Computed values

1. calcium antimonide (Ca2Sb) (I4/mmm, tetragonal), (103) surface plane, half a plane of Ca termination above Ca and Sb: r²SCAN+rVV10 work function φ 2.15 eV
2. intermetallic Zr6NiGa2 (P-62m, hexagonal), (0001) surface plane, Zr3Ga2 termination above Zr3Ni: r2SCAN meta-GGA work function φ 3.27 eV
3. terbium tungsten carbide (TbWC2) (Pnma, orthorhombic), (100) surface plane, C termination above C and TbW: r2SCAN meta-GGA work function φ 4.09 eV
4. intermetallic ScZrIn2 (P4/mmm, tetragonal), (001) surface plane, In termination above Zr: r2SCAN meta-GGA work function φ 3.91 eV
5. ordered Ti2In0.5Ga0.5N (P-6m2, hexagonal), (10-11) surface plane, Ti termination above N: r2SCAN meta-GGA work function φ 3.42 eV
6. yttrium chromium silicide (YCr2Si2) (I4/mmm, tetragonal), (101) surface plane, Y termination above Cr: r2SCAN meta-GGA work function φ 2.67 eV
7. MnP-type iron arsenide, (100) surface plane, As termination above As: r2SCAN meta-GGA work function φ 5.11 eV
8. gamma′-Fe4N (Pm-3m), (111) surface, ending in half a plane of N over 4 Fe: r2SCAN meta-GGA work function φ 5.12 eV
9. AgInSbS4 (Imma), (011) surface, ending in half a plane of In over Ag: r2SCAN meta-GGA work function φ 5.25 eV
10. intermetallic LaScRh2Ga2 (P-3m1, trigonal), (0001) surface plane, La termination above Ga: r2SCAN meta-GGA work function φ 3.01 eV
11. intermetallic ErZn2 (Imma, orthorhombic), (011) surface plane, ErZn termination above Zn: r2SCAN meta-GGA work function φ 3.48 eV
12. Ca2RhAl3 (P63/mmc), (10-11) surface, ending in Al over Rh: r2SCAN meta-GGA work function φ 3.65 eV
13. Sr2CuMnO3S (P4/nmm), (102) surface, ending in O over Mn (out of SrMnO), SrO (out of SrMnO) and Cu: r2SCAN meta-GGA work function φ 3.38 eV
14. D022 HfGa3 (I4/mmm), (101) surface, ending in Ga over Hf: r2SCAN meta-GGA work function φ 4.45 eV
15. intermetallic CaCu4In (F-43m, cubic), (110) surface plane, half a plane of Cu termination above CaCu2In: r2SCAN meta-GGA work function φ 3.72 eV
16. CoRh2Se4 (C2/m), (001) surface, ending in Rh over Se: r2SCAN meta-GGA work function φ 4.98 eV
17. copper tin telluride (Cu5Sn2Te7) (C2, monoclinic), (112) surface plane, 5 Te termination above 2 Te: r²SCAN+rVV10 work function φ 5.50 eV
18. intermetallic ScMgPt2Ga4 (Amm2, orthorhombic), (100) surface plane, half a plane of Ga termination above MgPt: r2SCAN meta-GGA work function φ 4.32 eV
19. hcp Ru (P63/mmc), (0001) surface, ending in Ru over Ru: r2SCAN meta-GGA work function φ 5.01 eV [lab value: work function 5.52 eV (single crystal, (0001) face, photoemission)]
20. Y5ScIn6 (Immm), (100) surface, ending in Y5ScIn6 over Y5ScIn6: r2SCAN meta-GGA work function φ 3.65 eV
21. intermetallic Ba2RhPdIn6 (Immm, orthorhombic), (101) surface plane, half a plane of Pd termination above 2 In: r2SCAN meta-GGA work function φ 3.69 eV
22. MnAu4 (I4/m), (101) surface, ending in Mn over Au: r2SCAN meta-GGA work function φ 3.96 eV
23. scandium telluride (Sc5Te3) (P6_3/mcm, hexagonal), (0001) surface plane, Sc3Te3 termination above 2 Sc: r2SCAN meta-GGA work function φ 3.39 eV
24. ScTa4B6 (Cmmm), (021) surface, ending in Ta over Ta: r2SCAN meta-GGA work function φ 4.23 eV